{"formula": "tetragonal Au2YBa", "sg": "P4/mmm, no. 123", "xc": "r²SCAN", "unscreened plasma frequency [eV]": 4.42, "root-mean-square Fermi velocity [×10⁵ m/s]": 4.79, "ρλ [×10⁻¹⁶ Ω m²]": 12.8, "ω_p,min [eV]": 4.36, "ħω_p (max) [eV]": 4.46, "ρ × λ (best axis) [×10⁻¹⁶ Ω m²]": 12.7}
{"formula": "CaSnS3", "sg": "R-3", "xc": "HSE", "calculated lowest direct bandgap [eV]": 2.84, "calculated band gap in the presence of spin-orbit coupling [eV]": 2.66, "calculated direct band gap with SOC [eV]": 2.81, "lab value": "CaSnS3 (orthorhombic, Pnma): band gap = 1.72 eV (film)"}
{"formula": "trigonal MnBiFrCl6", "sg": "P312, no. 149", "xc": "HSE", "calculated lowest direct bandgap [eV]": 4.82, "calculated band gap in the presence of spin-orbit coupling [eV]": 3.69}
{"formula": "LaPt3Zn2", "sg": "P6/mmm", "xc": "r²SCAN", "remark": "metallic, and in good metals electrons carry most of the heat", "bulk-to-shear modulus ratio": 2.15, "longitudinal elastic wave velocity (v_l) [km s⁻¹]": 4.36, "transverse speed of sound [km s⁻¹]": 2.34, "average speed of sound [km s⁻¹]": 2.61, "T_Debye [K]": 297, "κ_L,min [W m⁻¹ K⁻¹]": 0.73}
{"formula": "NaMgRuCl6", "sg": "P-31c", "xc": "r²SCAN", "E_hull [meV atom⁻¹]": 9, "cohesive energy of the solid [eV/atom]": 3.39, "ρ [g cm⁻³]": 2.88}
{"formula": "orthorhombic Al5Rh2Ac", "sg": "Immm, no. 71", "xc": "r²SCAN", "width of the photon-energy range with hyperbolic dispersion [eV]": 0.00, "interband ε_2 averaged over 800–2500 nm": 35}
{"formula": "orthorhombic Fe2LaGeC", "sg": "Cmcm, no. 63", "xc": "r²SCAN", "heat of formation [eV/atom]": -0.27}
{"formula": "FrSr2AtO6", "sg": "R3", "xc": "r²SCAN", "electron eff. mass (ab plane) [mₑ]": 0.95, "electron effective mass along c [mₑ]": 1.0}